First-principles data

tetragonal ordered PbZr$_{0.5}$Ti$_{0.5}$O$_{3}$ [P4mm, tetragonal], +1% strain applied along the [100] axis / PBE / atomic volume: 14.2 Å³/atom
monoclinic Pt$_{3}$TiSSe$_{7}$ [Pm, monoclinic], +2.4% strain along the [010] axis, no transverse cell relaxation / PBE+D3(BJ) (remark: doubtful: it relaxed to a cell whose proportions differ from the given one's by over 8%) / electronic density of states near the Fermi level (within about 0.4 eV): 0.271 states/eV per atom / E$_{strain}$: 5.259 meV per atom / uniaxial tensile stress (negative in compression): 3.544 GPa
CoNi3CuAl5 [P4mm] / PBEsol / ΔH$_{f}$: -0.58 eV atom⁻¹
Sn3N4 [I-43d] / vdW-DF2 (remark: doubtful: it includes the strain energy of another functional's geometry) / ΔH$_{f}$: 0.45 eV atom⁻¹
Ru2B3 [P63/mmc], +2% biaxial strain in the (10-10) plane / PET-MAD-S 1.6 (machine-learned potential) / E$_{strain}$: 14.37 meV per atom / mean in-plane stress (negative in compression): 12.03 GPa
Al2AsSb [P3m1] / HSEsol / calculated E$_{gap}$: 0.97 eV
rhombohedral CrY$_{2}$CaO$_{6}$ [R-3, rhombohedral] / MACE-MPA-0 (machine-learned potential) / G$_{VRH}$: 36.61 GPa / Hill Young's modulus E$_{H}$: 98.58 GPa / C$_{11}$: 230.3 GPa / C$_{12}$: 103.8 GPa / C$_{13}$: 37.72 GPa / C$_{33}$: 172.3 GPa
orthorhombic TiGeO$_{4}$ [Cmmm, orthorhombic] / MS2 (remark: doubtful: it includes the strain energy of another functional's geometry) / ΔH$_{f}$: -2.54 eV atom⁻¹
Ta3VS10 [Pmm2], at 3 GPa / PBE / atomic volume: 21.4 Å³/atom
W4Ag [Fmmm], +2.4% biaxial strain in the (001) plane, other dimensions held / EAM (force field) / E$_{strain}$: 32.95 meV per atom / mean in-plane stress (negative in compression): 12.78 GPa
Ti [Im-3m] / PBE / electronic density of states near the Fermi level (within about 0.2 eV): 2.304 states/eV per atom / Fermi-surface average of v$_{F}$: 2.971 10⁵ m/s
ErNbMo4 [F-43m], -1% uniaxial strain along [110] / SevenNet-l3i5 (machine-learned potential) / E$_{strain}$: 0.537 meV per atom / uniaxial tensile stress (negative in compression): -0.936 GPa